BEEF-vdW gives the (110) surface of Rb2NaRuF6 (Fm-3m) (12.0 Å film) (remark: doubtful: it includes the strain energy of another functional's geometry) a surface energy of 0.48 J/m².

PET-OMAD-S (machine-learned potential) gives the (100) surface plane of silver copper indium sulfide Ag₂CuInS₄ (I4̄) (thickness t = 5.6 Å) a surface energy of 0.41 J/m².

r2SCAN gives the (100) surface of Y2Co2Ga (Cmmm) (5.6 Å film) (remark: doubtful) a surface energy of 1.46 J/m².

r²SCAN+SOC gives the (110) surface of CaNiGa2 (Cmcm) (3.7 Å film) (remark: doubtful: it includes the strain energy of another functional's geometry) a surface energy of 1.13 J/m².

MACE-MPA-0 (machine-learned potential) predicts that the (101̄0) surface plane of LuCuIn intermetallic (P6̄2m) (thickness t = 6.3 Å) has a surface energy of 1.15 J/m².

r2SCAN gives the (010) surface plane of Ti₅NbIr₆ intermetallic (Immm) (thickness t = 10.5 Å) a surface energy of 3.03 J/m².

HSE06 gives InAl₂NP₂(100) (I4̄m2) (thickness t = 3.7 Å) a surface energy of 0.63 J/m².

PBEsol gives the (110) surface plane of ZrTi₂Mn intermetallic (P4/mmm) (thickness t = 8.5 Å) a surface energy of 1.99 J/m².

r2SCAN gives the (110) surface plane of LaYCu₂ intermetallic (Fm3̄m) (thickness t = 7.5 Å) a surface energy of 1.00 J/m².

r2SCAN predicts that the (100) surface of LaBiTe (Pnma) (16.0 Å film) has a surface energy of 1.01 J/m².

HSE06 gives the (100) surface plane of RuN₂ (ruthenium dinitride) (Pnnm) (thickness t = 6.1 Å) (remark: doubtful: it includes the strain energy of another functional's geometry) a surface energy of 2.86 J/m².

PBEsol predicts that TaNbCN(112̄0) (P3m1) (thickness t = 7.4 Å) has a surface energy of 3.07 J/m².